Simulation summary

Task: estimate the r2SCAN meta-GGA result for oxygen diffusing along a symmetric Σ3 (111)[1-10] tilt grain boundary in BCC tungsten (remark: this method missed its lab check).
Answer: solute segregation energy from the preferred site in bulk tungsten (negative for binding) -3.78 eV